Simulation summary

Within rMS-RPBEl, Pd2Tl3 (P-3m1, trigonal) is found to have an atomic volume of 22.1 Å3/atom.
HgZnSe2 (Cm, monoclinic) (under 4 GPa) was studied in r²SCAN, where its atomic volume equals 24.3 Å3/atom.